Relaxed structures from a DFT study of a regular Si-O bond near the interface of HfO2/SiO2 on Si(110)

They can include metastable forms and reference structures, such as a clean host or a free molecule. Learned potentials proposed many of the starting structures, and made any amorphous part.

A reaction's end (H6Hf34O131Si122), relaxed in HSE06:
293
Lattice="10.8885 0 0 0 11.549 0 -0.6497 0.8591 35.8661" pbc="T T T"
Si 2.381 5.86 0.19
Si 8.003 6.008 0.287
Si 1.161 7.915 0.332
Si 6.692 7.982 0.272
Si 2.532 9.867 0.257
Si 6.748 3.969 0.361
Si 7.883 10.045 0.35
Si 6.483 0.388 0.537
Si 2.573 2.143 0.473
Si 8.091 2.055 0.529
Si 1.222 0.229 0.575
Si 1.092 3.946 0.55
Si 3.906 5.972 2.094
Si 5.284 7.917 2.19
Si 3.868 9.81 2.232
Si 5.332 4.077 2.278
Si 9.319 5.991 2.277
Si 10.702 7.928 2.29
Si 9.311 9.865 2.277
Si 5.16 0.216 2.41
Si 9.421 2.107 2.429
Si 3.912 2.189 2.382
Si 10.751 0.179 2.466
Si 10.675 4.066 2.452
Si 2.568 6 4.12
Si 6.619 0.197 4.247
Si 6.639 4.084 4.226
Si 7.984 6.008 4.205
Si 1.167 7.905 4.213
Si 6.595 7.906 4.163
Si 2.545 9.807 4.204
Si 7.971 9.821 4.214
Si 1.224 0.197 4.324
Si 7.962 2.13 4.261
Si 2.517 2.17 4.267
Si 1.185 4.102 4.31
Si 5.257 0.213 6.149
Si 3.913 2.149 6.147
Si 5.262 4.077 6.128
Si 3.891 5.995 6.098
Si 9.332 6.004 6.13
Si 5.256 7.909 6.094
Si 10.711 7.91 6.146
Si 3.912 9.83 6.129
Si 9.331 9.826 6.148
Si 10.692 0.207 6.179
Si 9.339 2.144 6.181
Si 10.693 4.083 6.215
Si 7.957 6.004 8.029
Si 1.201 7.925 8.05
Si 6.581 7.912 8.025
Si 1.194 0.211 8.053
Si 6.603 0.219 8.07
Si 2.544 2.144 8.054
Si 7.972 2.144 8.107
Si 1.185 4.064 8.127
Si 6.61 4.068 8.052
Si 2.544 5.985 8.062
Si 2.553 9.842 8.061
Si 7.952 9.829 8.071
Si 9.404 6.022 9.868
Si 5.207 7.912 9.938
Si 10.691 11.75 9.92
Si 3.855 2.149 9.999
Si 9.376 2.135 10.016
Si 5.251 4.054 9.974
Si 10.695 4.088 10.046
Si 3.872 5.958 10.03
Si -0.159 7.945 9.954
Si 3.861 9.845 10.032
Si 9.333 9.845 9.982
Si 5.226 11.761 9.977
Si 6.823 4.069 11.73
Si 8.067 6.024 11.738
Si 6.699 7.907 11.728
Si 2.324 2.197 11.819
Si 1.082 11.752 11.849
Si 8.017 2.085 11.94
Si 1.201 7.881 11.872
Si 6.623 11.768 11.853
Si 2.507 5.957 11.995
Si 8.028 9.842 11.95
Si 2.481 9.856 11.984
Si 0.978 4.09 12.104
Si 3.88 2.438 13.468
Si 5.398 4.194 13.486
Si 5.102 0.47 13.606
Si 5.403 8.043 13.623
Si 4.083 9.927 13.734
Si 9.214 5.997 13.757
Si 4.066 6.077 13.787
Si -0.123 7.754 13.774
Si 10.635 11.77 13.77
Si 9.481 9.695 13.877
Si 9.068 1.92 14.07
Si 10.354 3.984 14.085
H 8.22 6.201 14.847
O 0.882 0.631 14.903
H 5.784 0.783 14.864
O 6.38 8.324 14.907
O 3.313 2.965 14.985
O 5.671 4.014 15.155
O 0.796 7.622 15.159
O 3.591 5.594 15.329
O 8.732 9.37 15.312
O 3.872 9.583 15.337
O 8.135 1.496 15.392
O 0.203 4.205 15.566
H 2.26 2.335 15.801
Si 4.174 4.138 15.829
Si 7.237 9.238 15.92
O 0.637 10.068 16.027
O 6.755 10.788 16.054
Si 1.228 11.582 16.378
Si 0.948 8.562 16.46
Si 7.508 0.579 16.609
O 1.899 1.894 16.63
Si 3.432 9.773 16.861
O 2.732 11.218 16.895
Si -0.143 4.36 17.127
O 2.42 8.531 17.142
H 2.677 1.823 17.193
O 7.137 8.495 17.332
O 4.034 3.85 17.394
O 9.389 5.229 17.366
O 6.441 1.411 17.528
O -0.095 8.15 17.603
O 8.65 11.625 17.628
O 0.347 11.917 17.724
O 10.477 2.921 17.805
O 1.029 5.121 17.939
O 4.513 9.803 18.066
Si 0.454 1.781 18.524
O 7.064 5.89 18.633
Si 8.65 5.725 18.691
Si 6.517 1.8 19.11
O 1.924 2.197 19.108
O 9.007 7.312 19.091
Hf 6.888 7.954 19.175
Si 10.493 8.024 19.16
O 7.285 3.184 19.309
Hf 3.68 3.726 19.377
Si 1.225 5.497 19.524
Hf 9.201 11.181 19.452
Si 4.244 9.455 19.642
O 4.8 7.884 19.7
O 5.02 2.047 19.779
O 2.807 5.529 19.754
O 7.779 9.639 19.838
O -0.251 1.244 19.924
O 0.597 6.963 19.852
O 10.409 9.437 19.947
O 7.31 0.641 19.963
O 8.997 4.98 20.087
O 2.77 9.798 20.151
O 0.557 4.352 20.437
O 5.028 4.812 20.483
Hf 7.007 4.556 20.718
O 5.289 10.136 20.66
O 6.735 6.719 21.014
Hf 1.616 1.489 21.145
O 3.036 2.971 21.151
Hf 4.539 6.664 21.457
O 9.055 11.257 21.514
Hf 6.958 10.762 21.552
Hf 10.111 4.638 21.918
O 3.192 12.038 21.857
Hf 4.614 2.086 22
O 3.126 7.971 22.043
O 0.75 11.207 22.011
O 6.4 3.073 22.06
O 9.572 7.443 22.081
Hf 10.004 9.427 22.207
Hf 2.507 10.001 22.155
O 8.099 5.022 22.518
O 7.8 9.195 22.561
O 5.697 11.985 22.621
O 9.452 2.873 22.715
O 3.421 5.575 22.793
Hf 7.77 7.121 22.805
O 1.015 2.2 22.875
O 0.966 8.775 22.929
O 0.541 5.549 22.957
O 5.639 7.389 23.114
Hf 10.143 0.871 23.243
Hf 1.798 6.973 23.447
O 3.769 2.888 23.738
Hf 7.59 2.901 23.752
O 3.812 10.007 23.77
O 8.249 0.972 23.899
O 9.79 10.474 23.879
O 5.989 4.684 24.454
Hf 4.022 4.832 24.535
Hf 4.9 8.48 24.634
O 6.307 10.104 24.647
Hf 4.998 11.657 24.575
O 6.06 1.865 24.796
Hf 1.93 2.284 24.762
O 8.351 6.724 24.755
O 3.35 7.104 24.834
O 0.218 1.117 25.016
O 3.16 0.761 25.269
O 2.1 4.271 25.28
O 0.701 6.788 25.356
Hf 8.301 10.519 25.419
O 7.959 3.511 25.649
Hf 7.162 5.439 26.013
O 5.876 7.075 26.011
O 9.734 9.201 26.007
Hf 9.817 7.322 26.119
O 8.91 12.004 26.484
O 4.522 9.221 26.602
O 5.286 11.797 26.641
Hf 6.45 2.337 26.743
O 3.903 5.407 26.662
Hf 1.763 5.669 26.812
O 1.617 2.035 26.895
O 7.386 9.822 27.086
Hf -0.08 12.056 27.055
O 4.418 2.552 27.21
O 8.601 6.126 27.325
Hf 3.272 0.784 27.415
O 6.238 4.27 27.403
O 1.751 10.823 27.385
Hf 4.468 7.328 27.469
O 0.157 4.661 27.581
O 2.457 7.537 27.612
Hf 5.739 10.193 27.919
O -0.106 7.399 27.982
Hf 1.128 9.031 28.276
Hf 4.412 4.179 28.427
O 6.842 1.648 28.521
O -0.408 1.749 28.485
O 2.471 4.543 28.478
O -0.481 10.448 28.498
Hf 1.05 3.038 28.708
O 5.351 8.497 28.947
Hf 9.78 5.667 28.982
O 4.91 6.056 29.04
O 4.309 11.426 29.016
O 2.643 1.817 29.271
O 8.263 4.621 29.736
O 8.056 11.301 29.663
Si 9.518 10.645 29.848
Si 7.322 1.161 29.969
O 0.201 4.333 30.143
O 1.747 8.952 30.083
O 4.683 3.287 30.328
O 9.21 9.181 30.353
Hf 4.112 1.129 30.592
O 8.343 2.194 30.645
O 9.734 6.749 30.64
Hf 5.359 7.219 30.646
O 6.038 0.906 30.907
O -0.47 11.484 30.888
O 7.222 7.55 31.048
Si 8.174 3.745 31.079
Si 8.782 7.903 31.211
O 3.989 8.387 31.394
Si 2.398 8.484 31.505
O 0.422 2.314 31.66
Si 0.051 3.897 31.714
Si 5.192 4.043 31.722
O 4.833 5.589 31.712
O 6.789 3.901 31.884
O 1.788 7.045 31.927
Si -0.226 0.897 32.144
O 9.39 4.089 32.117
O 3.295 11.778 32.134
O 1.097 4.663 32.674
O 1.997 9.517 32.668
O 4.426 3.111 32.83
O 8.994 8.326 32.758
O 9.28 1.108 32.948
Si 2.28 11.029 33.144
O 0.86 11.787 33.123
Si 1.28 6.199 33.192
O -0.186 6.622 33.69
Si 9.572 7.68 34.094
Si 8.95 1.153 34.519
Si 4.346 3.07 34.456
O 2.262 6.415 34.486
O 2.739 10.937 34.71
O 8.135 2.495 34.938
O 2.804 3.079 34.938
O 8.405 6.898 34.891
H 5.144 8.817 34.946
O 8.158 11.338 34.912
O 5.023 1.704 35.017
O 5.105 4.419 34.962
O 10.245 8.834 35.008
O -0.527 1.249 35.255
H -0.504 4.631 35.281

A reaction's end (H6Hf34O131Si122), relaxed in HSE06:
293
Lattice="10.8885 0 0 0 11.549 0 -0.6497 0.8591 35.8661" pbc="T T T"
Si 2.356 5.845 0.188
Si 2.514 9.856 0.248
Si 7.982 5.996 0.27
Si 1.142 7.904 0.33
Si 6.663 7.965 0.27
Si 7.852 10.029 0.345
Si 6.725 3.955 0.355
Si 6.453 0.373 0.531
Si 8.064 2.037 0.525
Si 2.546 2.127 0.462
Si 1.065 3.93 0.544
Si 1.197 0.212 0.572
Si 3.876 5.952 2.094
Si 5.253 7.896 2.189
Si 3.839 9.79 2.228
Si 5.304 4.058 2.273
Si 9.291 5.972 2.267
Si 10.674 7.91 2.285
Si 9.28 9.845 2.272
Si 5.127 0.198 2.403
Si 9.392 2.087 2.426
Si 3.879 2.171 2.378
Si 10.646 4.046 2.447
Si 10.721 0.159 2.461
Si 2.533 5.977 4.118
Si 6.583 0.175 4.24
Si 6.604 4.061 4.223
Si 7.95 5.984 4.196
Si 1.131 7.882 4.21
Si 6.561 7.882 4.164
Si 2.51 9.783 4.197
Si 7.935 9.798 4.207
Si 1.19 0.174 4.321
Si 2.482 2.147 4.266
Si 7.927 2.108 4.254
Si 1.149 4.079 4.309
Si 5.216 0.187 6.139
Si 5.221 4.05 6.123
Si 3.852 5.968 6.096
Si 9.29 5.976 6.127
Si 5.218 7.88 6.097
Si 10.668 7.883 6.14
Si 3.873 9.801 6.121
Si 9.29 9.8 6.143
Si 10.651 0.181 6.172
Si 3.871 2.123 6.153
Si 9.299 2.118 6.175
Si 10.653 4.057 6.213
Si 6.561 4.038 8.05
Si 7.911 5.971 8.026
Si 1.154 7.892 8.044
Si 6.536 7.88 8.035
Si 2.507 9.809 8.048
Si 1.152 11.73 8.045
Si 2.498 2.116 8.065
Si 7.926 2.116 8.097
Si 1.139 4.036 8.129
Si 2.501 5.955 8.058
Si 7.905 9.799 8.064
Si 6.557 11.74 8.06
Si 9.348 5.982 9.873
Si 10.677 7.904 9.946
Si 10.636 11.717 9.903
Si 3.802 2.119 10.019
Si 9.33 2.106 10.003
Si 5.199 4.022 9.972
Si 3.819 5.926 10.03
Si 5.158 7.876 9.952
Si 3.812 9.811 10.016
Si 9.285 9.805 9.973
Si 5.172 11.731 9.959
Si 10.652 4.056 10.052
Si 6.755 4.029 11.738
Si 8.006 5.985 11.742
Si 6.63 7.86 11.764
Si 1.044 11.719 11.819
Si 6.566 11.735 11.827
Si 7.962 2.05 11.915
Si 2.282 2.171 11.866
Si 1.145 7.844 11.863
Si 7.952 9.805 11.924
Si 2.461 5.926 12.002
Si 2.429 9.812 11.96
Si 0.925 4.064 12.12
Si 5.325 4.122 13.496
Si 5.061 0.399 13.584
Si 3.816 2.351 13.561
Si 5.348 7.988 13.682
Si 4.022 9.871 13.703
Si 10.497 11.705 13.664
Si 4.009 6.006 13.807
Si 9.145 5.983 13.765
Si -0.183 7.737 13.762
Si 9.373 9.637 13.857
Si 8.999 1.911 14.052
Si 10.283 3.977 14.104
H 5.778 0.659 14.829
H 1.032 1.562 14.837
O 0.847 0.612 14.878
H 8.151 6.192 14.854
O 6.287 8.326 14.98
O 3.296 2.781 15.116
O 5.627 3.958 15.152
O 0.723 7.68 15.151
O 3.499 5.463 15.308
O 8.654 9.339 15.298
O 3.738 9.564 15.294
O 8.089 1.479 15.366
O 0.086 4.149 15.599
Si 4.133 4.036 15.854
Si 7.177 9.239 15.978
O 0.576 10.151 15.993
O 6.725 10.798 16.087
Si 0.854 8.629 16.448
Si 1.176 11.601 16.533
Si 7.506 0.579 16.633
H 2.318 2.15 16.568
O 1.444 1.795 16.793
Si 3.371 9.78 16.833
O 2.717 11.253 16.876
O 2.312 8.588 17.147
Si -0.224 4.345 17.178
O 4.055 3.83 17.421
O 9.34 5.266 17.39
O 7.121 8.534 17.401
O 6.468 1.442 17.541
O -0.197 8.25 17.583
O 8.693 11.639 17.581
O 10.434 2.935 17.925
O 0.992 5.124 17.9
O 0.301 11.779 17.931
O 4.482 9.747 17.99
Si 0.625 1.827 18.453
Si 8.631 5.812 18.721
O 7.053 6.003 18.7
Si 6.576 1.857 19.119
O 2.046 2.288 19.143
O 9.03 7.38 19.147
Si 10.524 8.076 19.167
O 7.26 3.288 19.272
Hf 6.932 8.125 19.299
Hf 3.725 3.711 19.396
Hf 9.422 11.282 19.388
Si 1.246 5.503 19.477
Si 4.32 9.384 19.576
O 2.826 5.498 19.686
O 4.728 7.789 19.652
O 5.086 2.034 19.827
O 0.657 6.993 19.77
O 8.062 9.741 19.791
O 7.452 0.741 19.934
O -0.082 1.341 19.945
O -0.299 9.478 19.971
O 9.01 5.041 20.098
O 2.976 9.923 20.221
O 5.668 9.883 20.349
O 0.576 4.405 20.443
O 5.046 4.851 20.545
Hf 7.024 4.626 20.72
O 6.761 6.81 21.042
Hf 1.684 1.549 21.165
O 3.121 3.002 21.21
Hf 4.57 6.697 21.468
Hf 7.122 10.827 21.452
O 9.179 11.329 21.485
O 3.249 0.526 21.934
Hf 10.139 4.7 21.915
Hf 4.688 2.091 22.029
O 6.469 3.088 22.049
O 0.817 11.238 22.036
O 9.622 7.474 22.08
O 3.148 8.004 22.051
Hf 10.075 9.463 22.184
Hf 2.549 10.041 22.199
O 8.12 5.079 22.53
O 7.858 9.246 22.504
O 5.759 11.912 22.536
O 9.507 2.93 22.718
O 3.438 5.613 22.812
Hf 7.817 7.175 22.816
O 1.058 2.235 22.897
O 0.571 5.591 22.97
O 1.004 8.808 22.959
O 5.678 7.41 23.142
Hf 10.192 0.904 23.229
Hf 1.835 7.003 23.462
Hf 7.65 2.938 23.732
O 3.81 2.917 23.767
O 3.865 10.015 23.785
O 8.296 1.013 23.867
O 9.813 10.498 23.862
O 6.016 4.711 24.456
Hf 4.048 4.845 24.538
Hf 5.067 11.647 24.549
O 6.088 1.875 24.735
Hf 4.944 8.482 24.659
O 6.363 10.097 24.663
Hf 1.984 2.289 24.767
O 8.374 6.786 24.772
O 3.377 7.137 24.862
O 0.266 1.113 25.016
O 3.226 0.755 25.266
O 2.126 4.279 25.294
O 0.725 6.798 25.378
Hf 8.357 10.513 25.417
O 7.983 3.523 25.646
Hf 7.19 5.454 26.011
O 5.903 7.086 26.036
O 9.832 9.242 26.021
Hf 9.85 7.354 26.132
O 8.935 12.011 26.475
O 4.559 9.239 26.627
O 5.37 11.807 26.625
Hf 6.471 2.34 26.706
O 3.926 5.421 26.671
Hf 1.789 5.672 26.818
O 1.659 2.025 26.894
Hf -0.045 12.049 27.041
O 7.445 9.778 27.078
O 4.441 2.552 27.193
O 8.635 6.131 27.325
Hf 3.316 0.773 27.397
O 6.255 4.279 27.383
O 1.778 10.823 27.386
Hf 4.49 7.34 27.485
O 0.184 4.66 27.589
O 2.48 7.544 27.631
Hf 5.808 10.191 27.919
O -0.086 7.404 27.999
Hf 1.148 9.037 28.277
Hf 4.443 4.178 28.413
O -0.376 1.742 28.474
O 6.863 1.713 28.509
O 2.5 4.535 28.48
O -0.463 10.446 28.503
Hf 1.079 3.031 28.699
Hf 9.803 5.666 28.979
O 4.928 6.056 29.047
O 5.395 8.502 28.962
O 4.354 11.427 29.001
O 2.667 1.801 29.268
O 8.052 11.322 29.605
O 8.275 4.634 29.741
Si 9.503 10.644 29.826
Si 7.334 1.187 29.945
O 0.215 4.315 30.146
O 1.749 8.957 30.094
O 4.692 3.282 30.322
O 9.146 9.189 30.332
Hf 4.127 1.119 30.58
O 8.364 2.2 30.642
O 9.758 6.764 30.633
Hf 5.369 7.212 30.652
O 6.058 0.918 30.891
O -0.501 11.472 30.89
Si 8.182 3.75 31.077
O 7.231 7.51 31.081
Si 8.785 7.9 31.203
O 3.991 8.375 31.397
Si 2.4 8.478 31.508
O 0.414 2.3 31.678
Si 0.054 3.885 31.714
Si 5.196 4.036 31.715
O 4.834 5.581 31.719
O 6.793 3.893 31.882
O 1.783 7.042 31.934
Si -0.242 0.883 32.142
O 9.395 4.092 32.12
O 3.292 11.775 32.129
O 1.095 4.655 32.681
O 9.018 8.337 32.746
O 2.007 9.505 32.68
O 4.424 3.102 32.824
O 9.263 1.092 32.949
Si 2.276 11.026 33.137
O 0.846 11.767 33.118
Si 1.273 6.191 33.193
O -0.192 6.613 33.704
Si 9.562 7.675 34.086
Si 4.326 3.058 34.446
Si 8.924 1.134 34.514
O 2.252 6.402 34.494
O 2.726 10.94 34.71
O 8.11 2.476 34.938
O 2.784 3.064 34.933
O 8.38 6.9 34.873
H 5.11 8.8 34.947
O 8.126 11.321 34.908
O 5 1.692 35.013
O 5.079 4.406 34.964
O 10.222 8.825 35.016
O -0.557 1.225 35.26
H -0.538 4.617 35.28
